Br3 Fr2 I1 Tl2 in No. 6 by r2SCAN → D_calc 5.499 g/cm^3, mean distance to the closest neighbouring atom 3.463 Å, a-axis lattice constant 8.773 Å, b 5.062 Å, unit-cell edge length c 8.804 Å, conventional unit cell angle β 109.4 deg
ZnTlAlSeTe3 in P1 by PBEsol → B0 32 GPa
S3 Te1 V1 Zr1 in No. 156 by LDA → average volume per atom 20.2 A^3/atom
MoW3O12 in Pm by PET-OMAD-S (machine-learned potential) → max. Γ phonon freq. (computed cell) 1022 1/cm